Relaxed structures from a DFT study of a free-standing 0.45 nm diameter [10-10] nanowire of TaSi2 (P6222); 9 atoms per repeat

They can include metastable forms, forms that only their symmetry keeps from distorting, and reference structures, such as a clean host or a free molecule. Many lattices were held, and may come from another functional.

A wire (6 Si and 3 Ta atoms), relaxed in PBEsol:
9
Lattice="8.2839 0 0 0 13.9 0 0 -6.95 12.0378" pbc="T F F"
Ta 2.324 3.496 5.132
Ta 5.96 3.454 5.132
Si 4.129 1.72 5.254
Si 4.155 5.23 5.255
Si 8.243 2.224 5.709
Si 0.041 4.726 5.709
Ta 4.142 3.475 7.041
Si 1.239 3.349 7.469
Si 7.045 3.601 7.469

A wire (6 Si and 3 Ta atoms), relaxed in r2SCAN:
9
Lattice="8.2839 0 0 0 13.9 0 0 -6.95 12.0378" pbc="T F F"
Ta 2.311 3.469 5.109
Ta 5.973 3.481 5.109
Si 4.149 1.727 5.23
Si 4.135 5.223 5.231
Si 8.278 2.228 5.742
Si 0.006 4.722 5.743
Ta 4.142 3.475 7.022
Si 1.238 3.467 7.492
Si 7.046 3.482 7.492
